DFT results

HSE06 gives orthorhombic Ru3CuAl6(010) [Amm2, No. 38] (thickness t = 6.5 Å) a near-Fermi-level density of states (DOS, window half-width ≈ 0.2 eV) of 0.310 states/eV per atom.
PBEsol gives a thin film exposing the (100) face of Ba3Al2GeSi (≈11-Å-thick layer with the outermost Al substituted by Mg, indices in the ordered crystal's lattice basis) a ⟨d_NN⟩ of 2.917 angstrom, a distance between the outermost atomic planes of 9.267 angstrom and a substituent–host nearest-neighbor distance in the film of 2.685 angstrom.
r2SCAN+SOC gives aluminum-site tin in trigonal Co2AlSi2 [P-3m1, No. 164] (on 1 of 9 sublattice sites) an energy of substitution of 2.28 eV.
vdW-DF-cx gives rhombohedral LuBiO2 [R-3m, No. 166] a theoretical band gap E_g of 0.00 eV.
HSE06 predicts that monoclinic Ba7PbSi4O16 [Pm, No. 6] (remark: doubtful: it includes the strain energy of another functional's geometry) has a Ba2SiO4–Pb2SiO4 mixing energy (Pnma endmembers as reference) of 4.633 meV/atom.
vdW-DF2 gives cubic Cs2RbScF6(110) [Fm-3m, No. 225] (thickness t = 13.2 Å) (remark: doubtful: it includes the strain energy of another functional's geometry) a surface energy σ of 0.38 J/m².
r2SCAN gives a neutral nickel vacancy (12-fold site) in tetragonal CeNi9Si2 [I41/amd, No. 141] (supercell size: 24 atoms) an average outward displacement of the defect's nearest neighbors of -0.002 angstrom and a max. displacement of host atoms of 0.034 angstrom.
MACE-MPA-0 (machine-learned potential) gives orthorhombic BaIrS2 [Cmcm, No. 63] a Debye temperature Θ_D from the average sound velocity of 199.2 K.
r2SCAN predicts that cubic TiNb(110) [Pm-3m, No. 221] (thickness t = 18.2 Å) has a theoretical band gap E_g of 0.00 eV.
PBEsol+DMFT gives a thin film exposing the (001) face of NiPt (around 8 Å in thickness) a maximum long-time d-shell magnetic moment in the paramagnetic phase of 0.450 μ_B, a largest instantaneous d-shell magnetic moment of 1.068 μ_B and a mass enhancement factor of 1.781.
HISS gives triclinic InGaB2As4(010) [P1, No. 1] (thickness t = 7.4 Å) (remark: doubtful: it includes the strain energy of another functional's geometry) a surface energy σ of 0.63 J/m².
r2SCAN predicts that cubic TiIrZn2(110) [F-43m, No. 216] (thickness t = 10.8 Å) (remark: doubtful: the cell's symmetry or starting geometry may have kept it from a lower structure) has a near-Fermi-level density of states (DOS, window half-width ≈ 0.2 eV) of 0.664 states/eV per atom.